First-principles data

As1 Bi1 Mg1 O5 (P-1, no. 2) was studied in r²SCAN shifted to the HSE06 gap, where its refractive index at 589 nm at 43° to the c axis equals 1.96, its n(589 nm) at 40° from the a axis equals 1.98 and its index of refraction at 47° to the b-axis for a wavelength of 589 nm equals 2.03.
Within r²SCAN+U shifted to the HSE06 gap, ZnMo8O10 (I41) is found to have a n(E ⊥ c) at 589 nm of 3.41 and a n_c(589 nm) of 3.74.
Ge1 Se5 Sn4 (I4, no. 79) was studied in r²SCAN+rVV10 shifted to the HSE06 gap, where its n(E ⊥ c) at 589 nm equals 5.64 and its n_c(589 nm) equals 5.07.
Cr2 Li3 O6 Ti1 (P-1, no. 2) was studied in r²SCAN+U shifted to the HSE06 gap, where its index of refraction at 37° to the b-axis for a wavelength of 589 nm equals 2.00, its n(589 nm) at 53° from the a axis equals 2.23 and its n(589 nm) at 37° from the a axis equals 2.33.
Within r²SCAN shifted to the HSE06 gap, Ag2 F6 Hf1 (P21/c, no. 14) is found to have a n_b(589 nm) of 1.54, a n_c(589 nm) of 1.54 and a n(589 nm) for E ⊥ bc of 1.55.
Sr5Sn2P6 (Pbam) was studied in r²SCAN+rVV10 shifted to the HSE06 gap, where its refractive index along the a axis at 589 nm equals 3.34, its n_b(589 nm) equals 3.41 and its n_c(589 nm) equals 3.41.
I1 La1 Ni1 (P-3m1, no. 164) was studied in r²SCAN+rVV10 shifted to the HSE06 gap, where its n(E ⊥ c) at 589 nm equals 1.86 and its n_c(589 nm) equals 3.48.
Within r²SCAN+rVV10 shifted to the HSE06 gap, Bi1 In1 Sr2 Te5 (Cmc21, no. 36) is found to have a refractive index along the a axis at 589 nm of 4.67, a n_b(589 nm) of 3.65 and a n_c(589 nm) of 4.19.
Sc1 Si1 Te3 (P-31m, no. 162) was studied in r²SCAN+rVV10 shifted to the HSE06 gap, where its n(E ⊥ c) at 589 nm equals 3.95 and its n_c(589 nm) equals 3.23.
Within r²SCAN+rVV10 shifted to the HSE06 gap, Hg1 K2 S4 Ti1 (I-4, no. 82) is found to have a n(E ⊥ c) at 589 nm of 2.68 and a n_c(589 nm) of 2.92.
Within r²SCAN shifted to the HSE06 gap, praseodymium calcium oxyborate (Ca4PrO(BO3)3) (Cm, no. 8) is found to have a refractive index at 589 nm at 17° to the c axis of 1.72, a n_b(589 nm) of 1.74 and a n(589 nm) at 29° from the a axis of 1.75.
Within r²SCAN+rVV10 shifted to the HSE06 gap, O11 Pb9 Ti1 (P4, no. 75) is found to have a n(E ⊥ c) at 589 nm of 2.68 and a n_c(589 nm) of 2.51.
F6 Hg1 Mg1 Ni1 (P-31c, no. 163) was studied in r²SCAN+U shifted to the HSE06 gap, where its n(E ⊥ c) at 589 nm equals 1.59 and its n_c(589 nm) equals 1.58.
Cl2 Si1 Sr3 (Immm, no. 71) was studied in r²SCAN+rVV10 shifted to the HSE06 gap, where its refractive index along the a axis at 589 nm equals 2.03, its n_b(589 nm) equals 2.94 and its n_c(589 nm) equals 3.10.
Ca1 Cl5 Mn1 Na1 (C2/c, no. 15) was studied in r²SCAN+U+rVV10 shifted to the HSE06 gap, where its refractive index at 589 nm nearly normal to the bc plane equals 1.66, its refractive index at 589 nm at 5° to the c axis equals 1.67 and its n_b(589 nm) equals 1.68.
CsIOF4 (Pnma) was studied in r²SCAN shifted to the HSE06 gap, where its refractive index along the a axis at 589 nm equals 1.58, its n_b(589 nm) equals 1.62 and its n_c(589 nm) equals 1.60.